Within rev-vdW-DF2, the Ag_Ru defect 4.2 Å beneath the Al/Ru-terminated (110) surface of RuAl is found to have a perpendicular height of silver measured from the outermost atoms of the clean surface of -4.20 Å, a deviation of the silver atom from the regular lattice position of 0.02 Å, an Ag–Al nearest-neighbour distance of 2.67 Å, an Ag–Ru nearest-neighbour distance of 2.94 Å, a partial charge on Ag from Bader analysis of -1.02 e and a maximum displacement of the host atoms of 0.14 Å.